Calculated properties

With PET-MAD-S 1.6 (machine-learned potential), we obtain for orthorhombic AsBGaSb in No. 25 a compression modulus of 78 GPa.